DFT results

DFT-LDA predicts that Ca6Te2S3Se [C2] (remark: doubtful) has a conduction-band effective mass of 0.40 m_e.

DFT-LDA gives AgNiSc₂ [#225] an average volume per atom of 16.7 Å³/atom.